Simulation summary

[HSE06] 4H-SiC (space group P6_3mc, no. 186), V_C-P_C, 4H polytype, charge 0, spin 1/2, on the hexagonal site of C and the quasi-cubic site of C, about Cs symmetry, nucleus: Si with 4 C at 1.88 to 1.89 Å, 3.11 Å from the atom with the most spin, mean of 2 alike (remark: this charge is never the stable one): Voronoi spin population of the atom = 0.006 electrons, s contribution to the site's PAW-sphere spin magnetisation = 0.001 electrons, atomic p spin population ρ_p (PAW sphere) = 0.002 electrons, N_d↑ − N_d↓ in the atom's PAW sphere = 0.001 electrons